Within RPBE-D3//r2SCAN+rVV10, SiCl$_{4}$/α-cristobalite SiO$_{2}$(101) with 4.9 OCH$_{3}$ nm⁻² (associative (non-dissociative) adsorption at 0.61 nm⁻²) (remark: not checked against measurements; distant slab atoms move, so it may depend on the cell's size; at best metastable, as a reacted form is lower in r2SCAN+rVV10) is found to have an adsorption energy E$_{ads}$ (negative = exothermic) of -0.31 eV.

Within optB88-vdW//rev-vdW-DF2, O2 adsorbed on Ru(0001) precovered with 1.3 chd per nm² (1.59 nm² cell, chd: 1,3-cyclohexadiene) (remark: the same calculation in rev-vdW-DF2 missed its lab check on clean surfaces; an adsorbed state may be short-lived; the search may have missed a lower arrangement of the layer) is found to have an E$_{ads}$ (negative if bound) of -2.39 eV.

Within rev-vdW-DF2//r2SCAN+rVV10, F* on clean Si(100) (asymmetric-dimer p(2×2) phase) (0.85 adsorbates per nm²) (remark: the same calculation in r2SCAN+rVV10 missed its lab check) is found to have an adsorption energy E$_{ads}$ (negative = exothermic) of -5.61 eV and an adsorption energy using one-half the total energy of free F$_{2}$ as the zero of -4.43 eV.

RuCpEt(CO)2 adsorbed on amorphous HfO2 with 6.7 OH per nm² (associative (non-dissociative) adsorption at 0.84 nm⁻²) was studied in RPBE-D3//r2SCAN+rVV10 (remark: not checked against measurements; one small patch, and a learned potential made the glass), where its adsorption energy E$_{ads}$ (negative = exothermic) equals -1.18 eV.

C$_{2}$H$_{2}$* on Si-terminated PtSi(011) (setting with b < a < c) was studied in r2SCAN+rVV10//rev-vdW-DF2 (remark: the same calculation in rev-vdW-DF2 missed its lab check), where its E$_{ads}$ (negative if bound) equals -2.59 eV and its formation energy w.r.t. CH$_{4}$(g) + H$_{2}$(g) equals 2.32 eV.

phenol adsorbed on hydroxylated monoclinic ZrO2(-111), with 4.5 bridging OH per nm² (associative (non-dissociative) adsorption at 0.75 nm⁻²) was studied in RPBE-D3//r2SCAN+rVV10 (remark: not checked against measurements; at best metastable, as a reacted form is lower in r2SCAN+rVV10; a bond of the surface opens), where its adsorption energy E$_{ads}$ (negative = exothermic) equals -1.44 eV.

Within rev-vdW-DF2//r2SCAN+rVV10, SiMe3(NHSiMe3) adsorbed on hydroxylated wurtzite ZnO(10-10), with 3.0 terminal OH, 3.0 bridging OH and 3.0 H2O per nm² (associative (non-dissociative) adsorption at 0.75 nm⁻²) (remark: not checked against measurements) is found to have an adsorption energy E$_{ads}$ (negative = exothermic) of -0.84 eV.

Zr(NEt2)4 adsorbed on bare Cu(111) (associative (non-dissociative) adsorption at 0.67 nm⁻²) was studied in vdW-DF2 (remark: the same calculation in r2SCAN+rVV10 missed its lab check), where its adsorption energy E$_{ads}$ (negative = exothermic) equals -1.05 eV.

Within rev-vdW-DF2//r2SCAN+rVV10, GeCl$_{4}$ on beta-Si$_{3}$N$_{4}$ (0001) having 6.0 NH$_{2}$/nm² plus 6.0 NH/nm² (associative (non-dissociative) adsorption at 0.67 nm⁻²) (remark: not checked against measurements; a bond of the surface opens) is found to have an adsorption energy E$_{ads}$ (negative = exothermic) of -0.45 eV.

Within RPBE//rev-vdW-DF2, SiI3OC(CH3)(CHC(CH3)(O)) adsorbed on Si-terminated MnP-type RhSi(011) (axes b < a < c) (remark: the same calculation in rev-vdW-DF2 missed its lab check; a lower, chelated state may have been missed) is found to have an E$_{ads}$ (negative if bound) of -0.38 eV and a formation energy with respect to gaseous CH$_{4}$, H$_{2}$O, SiH$_{4}$, HI and H$_{2}$ of 4.06 eV.

CO on an initially clean (100) surface of Si$_{0.5}$Ge$_{0.5}$ with tilted (buckled) dimers in a p(2×2) arrangement (associative (non-dissociative) adsorption at 0.82 nm⁻²) was studied in HSE06-D3//r2SCAN+rVV10 (remark: the same calculation in r2SCAN+rVV10 missed its lab check; one random arrangement of the alloy), where its adsorption energy E$_{ads}$ (negative = exothermic) equals -1.00 eV.

Within rev-vdW-DF2, CH$_{3}$* on Br-precovered Mo(110), 6.2 Br nm⁻² (periodic surface cell of 1.12 square nanometres) (remark: this method missed its lab check on clean surfaces) is found to have an E$_{ads}$ (negative if bound) of -2.29 eV and an adsorption energy penalty vs. the clean surface (positive = weaker binding) of 0.39 eV.

CO on the Al-terminated (100) surface of RuAl precovered with 5.6 C/nm² (periodic surface cell of 1.07 square nanometres) was studied in rev-vdW-DF2 (remark: this method missed its lab check on clean surfaces; the surface itself rearranges), where its E$_{ads}$ (negative if bound) equals -1.08 eV and its adsorption energy penalty vs. the clean surface (positive = weaker binding) equals -0.23 eV.

acetylacetone (enol) adsorbed on fluorinated bixbyite In2O3(111), with 3.4 bridging F per nm² (associative (non-dissociative) adsorption at 0.56 nm⁻²) was studied in ωB97M-V//r2SCAN+rVV10 (remark: not checked against measurements; at best metastable, as a reacted form is lower in r2SCAN+rVV10; a bond of the surface opens), where its adsorption energy E$_{ads}$ (negative = exothermic) equals -1.77 eV.

SiH2(NHtBu)2 adsorbed on TiN(111), with a full layer of NH in the places of the next N (associative (non-dissociative) adsorption at 0.68 nm⁻²) was studied in vdW-DF2 (remark: not checked against measurements; an idealized termination), where its adsorption energy E$_{ads}$ (negative = exothermic) equals -0.75 eV.

SiH$_{3}$Cl* on Ni–Si-terminated NiSi(111) with 1.9 preadsorbed Cp groups per nm² (periodic surface cell of 1.54 square nanometres) was studied in RPBE//rev-vdW-DF2 (remark: the same calculation in rev-vdW-DF2 missed its lab check on clean surfaces; an adsorbed state may be short-lived), where its E$_{ads}$ (negative if bound) equals 0.09 eV.

AlMe2Cl adsorbed on bare C54-TiSi2(001) (associative (non-dissociative) adsorption at 0.64 nm⁻²) was studied in RPA@PBEsol//r2SCAN+rVV10 (remark: not checked against measurements; the thin slab distorts; counts from the monomer, though the vapour can be largely dimers; the surface is metastable, as it has a lower form; at best metastable, as a reacted form is lower in r2SCAN+rVV10), where its adsorption energy E$_{ads}$ (negative = exothermic) equals -1.78 eV.

Sn(NMe2)4 adsorbed on bare anatase TiO2(101) (associative (non-dissociative) adsorption at 0.52 nm⁻²) was studied in rev-vdW-DF2//r2SCAN+rVV10 (remark: not checked against measurements), where its adsorption energy E$_{ads}$ (negative = exothermic) equals -2.09 eV.

the N$_{2}$ adsorbate on a Sc/Si-terminated ScSi(010) slab (bulk axes c < a < b) was studied in optB88-vdW//rev-vdW-DF2 (remark: the same calculation in rev-vdW-DF2 missed its lab check), where its E$_{ads}$ (negative if bound) equals -0.82 eV and its formation energy w.r.t. NH$_{3}$(g) + H$_{2}$(g) equals 0.73 eV.

Ir(CH$_{2}$CHCH$_{2}$)$_{3}$ on Al/Ir-terminated IrAl(110) with 2.8 preadsorbed CH$_{2}$CHCH$_{2}$ per nm² (periodic surface cell of 1.79 square nanometres) was studied in RPBE//rev-vdW-DF2 (remark: the same calculation in rev-vdW-DF2 missed its lab check on clean surfaces), where its E$_{ads}$ (negative if bound) equals 0.44 eV.

CH$_{3}$(ads) on CH$_{2}$CHCH$_{2}$-precovered Rh(111) with a CH$_{2}$CHCH$_{2}$ areal density of 3.0 × 10^14 cm⁻² (periodic surface cell of 1.01 square nanometres) was studied in RPBE//rev-vdW-DF2 (remark: the same calculation in rev-vdW-DF2 missed its lab check on clean surfaces), where its E$_{ads}$ (negative if bound) equals -1.18 eV and its adsorption energy penalty vs. the clean surface (positive = weaker binding) equals 0.24 eV.

Within RPBE-D3//r2SCAN+rVV10, AlMe2Cl adsorbed on hydroxylated α-Al2O3(0001), with 5.1 terminal OH and 5.1 bridging OH per nm² (coverage 0.73 per nm², intact) (remark: not checked against measurements; counts from the monomer, though the vapour can be largely dimers) is found to have an adsorption energy E$_{ads}$ (negative = exothermic) of -1.57 eV.

Within rev-vdW-DF2, atomic Cl adsorbed on N-terminated ε-TaN(10-11) (remark: this method missed its lab check) is found to have an E$_{ads}$ (negative if bound) of -4.77 eV and a formation energy w.r.t. HCl(g) + H$_{2}$(g) of -2.49 eV.

SiMe3(NMe2) adsorbed on bare MgO(100) (coverage 0.71 per nm², intact) was studied in RPBE-D3//r2SCAN+rVV10 (remark: not checked against measurements), where its adsorption energy E$_{ads}$ (negative = exothermic) equals -1.15 eV.